First-principles data

When substitutional Pt on the Ir site at the 1/2⟨110⟩ 60° dislocation in Ir [#225] (b = 1/2⟨110⟩, ξ ∥ ⟨110⟩, (111) glide plane, defect repeated periodically every 8.1 Å along the line) is calculated with DFT-PBEsol, the distance of its best site from the core's centre is 3.7 Å.

When substitutional Ni on the W site at the 1/2⟨111⟩ edge dislocation in W [#229] (b = 1/2⟨111⟩, ξ ∥ ⟨112⟩, (110) glide plane, defect repeated periodically every 7.7 Å along the line) is calculated with DFT-PBEsol, the distance of its best site from the core's centre is 0.8 Å.